Sb(0001) on YF3(111) (β-YF3 structure); r²SCAN+rVV10 with HSE06 band edges; electron barrier: 4.58 eV
Ni(001) on top of Y2SiO5(001); r²SCAN+rVV10; spacing: 2.05 Å